Calculated properties

- Zr2HfN3 (Immm): GGA-PBE formation enthalpy -1.77 eV atom⁻¹